We ran r2SCAN on AlB2-type ZrB2 [P6/mmm] (+4.5% shear strain between [0001] and [1-100]) and found that its electronic density of states near the Fermi level (within about 0.2 eV) is 0.103 states/eV per atom, its ħω_p (directional average) is 4.531 eV, its direction-averaged ρλ is 22.85 10⁻¹⁶ Ω m², its strain energy is 16.62 meV atom⁻¹ and its shearing stress is 11.53 GPa.